First-principles data

| Crystal | Symmetry | Case | Method | Mean outward relaxation of the nearest neighbours around the defect [Å] | Maximum atomic displacement in the host lattice [Å] |
|---|---|---|---|---|---|
| monoclinic Mg₂BrI₃ | Pm | neutral I vacancy (site 3 of 3), 24-atom simulation cell | r²SCAN+D3(BJ) | -0.107 | 0.202 |
| trigonal Cd₇ZnS₅Se₃ | P3m1 | neutral antisite S on the Se sublattice (site 3 of 3), 48-atom simulation cell | DFT (r2SCAN) | -0.090 | 0.092 |
| orthorhombic InGa₂AlSb₄ | Amm2 | neutral Sb vacancy (next to 1 Al, 2 Ga and 1 In), 32-atom simulation cell | DFT (r2SCAN) | -0.290 | 1.182 |
| monoclinic CdHgZn₂Se₄ | Pm | neutral Se vacancy (next to 2 Cd, 1 Hg and 1 Zn), 32-atom simulation cell | DFT (r2SCAN) | -0.286 | 1.197 |